Cu2Al (Cmcm), (001) surface, 8.5 Å film by MACE-MPA-0 (machine-learned potential) => surface energy 1.14 J/m²
CoPt4Zn (P4/mmm), (110) surface, 3.9 Å film by DFT-r2SCAN (remark: doubtful: it includes the strain energy of another functional's geometry) => surface energy 2.05 J/m²
Zn₂CdSTe₂ (010) surface (Imm2), 12.8 Å slab by DFT-PBEsol => surface energy 0.35 J/m²
Al₇Ga₂W₂ (010) surface (C2/m), 8.1 Å slab by PET-OMat-S (machine-learned potential) => surface energy 1.19 J/m²
PtNi3Si4 (P21/m), (010) surface, 5.1 Å film by DFT-HSE06 (remark: doubtful: it includes the strain energy of another functional's geometry) => surface energy 1.83 J/m²
AlIr₂Ta₂Sb (110) surface (I4̄2d), 6.4 Å slab by PET-MAD-S 1.6 (machine-learned potential) => surface energy 2.19 J/m²
CuScSrTe₃ (110) surface (Cmcm), 4.0 Å slab by GAM (remark: doubtful: it includes the strain energy of another functional's geometry) => surface energy 0.35 J/m²
SnCdPbTe₃ (100) surface (Imm2), 8.8 Å slab by DFT (LDA) (remark: doubtful: it includes the strain energy of another functional's geometry) => surface energy 0.48 J/m²
Cu3Si2 (R-3m), (10-11) surface, 4.6 Å film by DFT-r2SCAN => surface energy 1.10 J/m²
Ti2TaCu6 (P6/mmm), (10-10) surface, 12.6 Å film by EAM (force field) => surface energy 1.46 J/m²
USi₃ (uranium trisilicide) (Pm3̄m), (111) facet, 11.5 Å slab by DFT-HSE06 (remark: doubtful: it includes the strain energy of another functional's geometry) => surface energy 1.55 J/m²
AgAuS2 (C2/m), (010) surface, 7.2 Å film by DFT-PBEsol => surface energy 1.05 J/m²
Nb₂TaSi₂ (100) surface (P4/mbm), 13.4 Å slab by MS-B86bl (remark: doubtful: it includes the strain energy of another functional's geometry) => surface energy 2.51 J/m²
NbRbCs₂OF₅ (100) surface (I4mm), 13.3 Å slab by r2SCAN+D3(BJ)-ATM => surface energy 0.35 J/m²
ZnAuGe (110) surface (F4̄3m), 10.7 Å slab by optB88-vdW (remark: doubtful: it includes the strain energy of another functional's geometry) => surface energy 0.98 J/m²
KLaS₂ (potassium lanthanum sulfide) (R3̄m), (112̄0) facet, 8.5 Å slab by PET-MAD-S 1.6 (machine-learned potential) => surface energy 0.73 J/m²
double perovskite MnCoY₂O₆ (010) surface, 8.3 Å slab by DFT-HSE06 (remark: doubtful: it includes the strain energy of another functional's geometry) => surface energy 1.53 J/m²
ZnSc₆Te₂ (101̄0) surface (P6̄2m), 20.0 Å slab by DFT-HSE06 (remark: doubtful: it includes the strain energy of another functional's geometry) => surface energy 0.87 J/m²
ordered Zr₀.₂₅Ti₀.₇₅N (100) surface (I4/mmm), 10.8 Å slab by DFT-r2SCAN => surface energy 1.42 J/m²
Pb₂SrTe₃ (112̄0) surface (P3̄m1), 6.9 Å slab by DFT-r2SCAN => surface energy 0.55 J/m²
Na2CN2 (C2/m), (100) surface, 9.5 Å film by r2SCAN+D3(BJ) => surface energy 0.84 J/m²
Sn₂Pd₄MgSr (112̄0) surface (R3̄m), 9.0 Å slab by DFT-PBEsol => surface energy 1.03 J/m²
Sc₃Se₂S (001) surface (Immm), 5.7 Å slab by DFT (LDA) (remark: doubtful: it includes the strain energy of another functional's geometry) => surface energy 0.97 J/m²
Y₅LaSb₆ (010) surface (C2/m), 13.1 Å slab by DFT-r2SCAN => surface energy 1.15 J/m²
GaIn₂Mg₆ (101̄0) surface (P6̄2m), 20.8 Å slab by r2SCAN+SOC (remark: doubtful: it includes the strain energy of another functional's geometry) => surface energy 0.68 J/m²
Sc₂As (001) surface (P4/nmm), 14.8 Å slab by DFT-HSE06 (remark: doubtful: it includes the strain energy of another functional's geometry) => surface energy 1.16 J/m²
InIrO₄ (001) surface (P2/c), 10.6 Å slab by LDA (VWN) (remark: doubtful: it includes the strain energy of another functional's geometry) => surface energy 1.60 J/m²
Zr₃N₂ (112̄0) surface (R3m), 4.8 Å slab by DFT-r2SCAN => surface energy 2.21 J/m²
D024 Pt₃Zr (0001) surface (P6₃/mmc), 16.2 Å slab by DFT-r2SCAN => surface energy 2.00 J/m²
InZn₂La₂ (100) surface (P4/mbm), 7.2 Å slab by DFT-HSE06 (remark: doubtful: it includes the strain energy of another functional's geometry) => surface energy 0.90 J/m²
IrB2 (Pmmn), (100) surface, 7.8 Å film by DFT-PBEsol => surface energy 2.13 J/m²
PdBaP (112̄0) surface (P6̄m2), 4.2 Å slab by DFT-PBEsol => surface energy 0.92 J/m²